Computed values

Calculations on a neutral missing Mg atom (VMg) in magnesium scandium boride MgScB4 (Pmmm) (24-atom cell, from the pure elements) with DFT-PBE (remark: doubtful: it includes the strain energy of another functional's geometry) yield a ΔEf of 2.45 eV. With revPBE, we obtain for the (110) surface of B2 YAu (Pm-3m) (10.2 Å film) a work function Φ of 3.19 eV. With DFT-PBE, we obtain for the B3N2As(100) surface (C2/m) (10.8 Å film) a work function Φ of 4.91 eV. Calculations on the (110) surface of MgZnO2 (P4/mmm) (4.2 Å film) with DFT-PBEsol yield a mean distance to the closest neighbouring atom of 2.108 Å, a slab thickness between the outermost nuclei of 2.254 Å and a shortest interatomic distance of 2.096 Å. Calculations on ScTaNb2Re2 intermetallic (Imm2) with PET-OMAD-S (machine-learned potential) yield a mean atomic volume of 17.6 Å³ per atom. Calculations on the vanadium tungsten silicide VWSi4 (C2/m) with DFT-r2SCAN yield a shortest interatomic distance of 2.547 Å. With DFT-PBEsol, we obtain for Si5GeN8 (Pm) a volumetric mass density of 3.577 g/cm³, a mean distance to the closest neighbouring atom of 1.742 Å, an a of 7.680 Å, a b lattice parameter of 2.939 Å, a unit-cell parameter c of 7.703 Å and a conventional unit-cell parameter β of 119.8 °. With DFT-PBEsol, we obtain for the hafnium zirconate(010) surface (P2_1/m) (3.6 Å film) a surface energy of 0.99 J/m². With vdW-DF-C09, we obtain for ZrMo3Se3Te5 (Pm) an electronic DOS in a window of about ±0.4 eV centered on the Fermi energy of 0.472 states/eV per atom. With DFT-PBEsol, we obtain for zinc aluminate (Cmcm) an electron band mass of 0.33 mₑ. Calculations on neutral antisite Pd on the Ga sublattice (PdGa) (9-fold site) in PdGa5 intermetallic (I4/mcm) (48-atom cell) with DFT-PBEsol yield an electronic DOS in a window of about ±0.4 eV centered on the Fermi energy of 0.291 states/eV per atom. As measured, TiSi2 (Fddd) has a work function of 3.95 eV. With DFT (LDA), we obtain for the C54-titanium disilicide(010) surface (10.2 Å film) a work function Φ of 4.64 eV. With DFT-PBEsol, we obtain for the (10-10) surface of HfZr2S6 (P-3m1) (8.1 Å film) a calculated smallest direct gap of 0.840 eV. With DFT-r2SCAN, we obtain for LiAg3 intermetallic (P6_3/mmc) an electronic DOS g(EF) of 0.303 states/eV per atom. With PET-OMat-S (machine-learned potential), we obtain for a Ni atom occupying a Cd lattice site (NiCd) in LiPt6Cd intermetallic (P4/mmm) (1 in 4) a substitutional energy of 0.49 eV. With DFT-PBE, we obtain for the (100) facet of hafnium tin sulfide HfSnS4 (P2_1) (18.6 Å film) a calculated smallest direct gap of 0.652 eV.